| crystal | space group | theory | result |
|---|---|---|---|
| Fe14GaAl | No. 65 | r²SCAN | magnitude of the Al quadrupole coupling constant 4.31 MHz; highest nuclear quadrupole resonance frequency of aluminum 1.26 MHz |
| Hf2Co2In | No. 71 | r²SCAN | magnitude of the Co quadrupole coupling constant 35.2 MHz; highest nuclear quadrupole resonance frequency of cobalt 7.55 MHz; zz component of the In electric-field-gradient tensor in its principal axis system 15.8 ×10²¹ V/m²; EFG asymmetry parameter η at the In site 0.51; magnitude of the In quadrupole coupling constant 295 MHz; highest nuclear quadrupole resonance frequency of indium 48.1 MHz |